Formula & Case & Theory & Remark & log10 of the Mo(110)/ZnO uptake rate ratio at 250 °C & log10 of the Mo(110)/ZnO uptake rate ratio at 400 °C & log10 of the Mo(110)/ZnO uptake rate ratio at 550 °C \\
\hline
bare Mo(110) versus hydroxylated wurtzite ZnO(0001), with 5.6 bridging OH per nm² & initial uptake of MoF6 with no inhibitor, under 10 Pa of precursor & transition-state theory on r2SCAN+rVV10 (no better than guessing on published processes) & this method missed its lab check on sticking probabilities; first steps on ideal surfaces, not a film's selectivity; this approach missed its lab check on selectivity; uptake on Mo(110) may be too high; uptake on ZnO may be too high & 0.0 & 0.0 & 0.0 \\